Calculated properties

Formula & System & Functional & Remark & Result \\
\hline
chlorinated rutile TiO2(110), with 2.6 terminal Cl and 2.6 bridging Cl per nm² & surface Ti atom (bonded to 5 O, and to O of the adsorbate; 2.5 Å below the adsorbate-free surface's top heavy atom) beside intact adsorbed EtOH, coverage 0.87 per nm² & r²SCAN+rVV10 & - & shortest Ti–O bond length 1.91 Å; longest Ti-O bond distance 1.97 Å; substrate–adsorbate bond distance d(Ti–O) 2.07 Å \\
amorphous InGaZnO4 surface with OH at an areal density of 6.9 nm⁻² & Ti atom (in C6H14O2Ti; bonded to 2 O, and to 2 O of the surface) of the adsorbed product of the step O-H* + O-Ti(OiPr)3* → (O)2Ti(OiPr)2* + iPrOH (earlier: Ti(OiPr)4 binds at O-H and loses OiPr as iPrOH), coverage 0.86 per nm² & r²SCAN+rVV10 & one small patch, and a learned potential made the glass; the surface is metastable, as it has a lower form; the product may have lower forms & shortest Ti–O bond length 1.81 Å; longest Ti-O bond distance 1.85 Å; d_min(Ti_ads–O_surf) 1.79 Å; longest adsorbate–surface Ti–O bond 1.81 Å; height relative to the topmost heavy atom of the surface before adsorption 0.6 Å \\